Simulation summary

Sn substituting for Ti in amorphous Ti42Si8N50, mean over sites
functional: PBEsol on r²SCAN geometries
remark: not checked against measurements; a learned potential made the glass
substitution energy (against bulk Sn and bulk Ti): 4.28 eV

oxygen vacancy in low-density amorphous InGaZnO4 (5.24 g/cm³), mean over samples
functional: HSE06 + transition-state theory with r²SCAN prefactors
remark: a learned potential made the glass; not checked against measurements
log10 of the defect's diffusivity in cm²/s (charge +2, at 100 °C): -23.6
log10 of the defect's diffusivity in cm²/s (charge +2, at 200 °C): -18.8
log10 of the defect's diffusivity in cm²/s (charge +2, at 300 °C): -15.7
log10 of the defect's diffusivity in cm²/s (charge +2, at 400 °C): -13.5

exchange reaction Ti(CH3)Cl3(g) + AlH3(g) → TiHCl3(g) + AlH2(CH3)(g)
functional: PW6B95-D3(BJ)//ωB97X-D3(BJ)
remark: not checked against measurements; a lower saddle may exist
transition-state enthalpy at 298 K (relative to the separated reactants, singlet path, step 2 of 2): -53.1 kJ/mol

asymmetric 48.9° grain boundary (1 -4 0)/(-10 -2 7) (Σ51) in bcc Mo
functional: RPBE
remark: not checked against measurements
grain boundary energy: 2 J/m²